{"formula": "Sn₂Pb₃Cs", "sg": "P3̄m1, trigonal", "xc": "r2SCAN+rVV10", "average volume per atom [A^3/atom]": 35.3}
{"formula": "NiGeS", "sg": "R3, rhombohedral", "xc": "r2SCAN", "low-frequency dielectric constant": 34.8}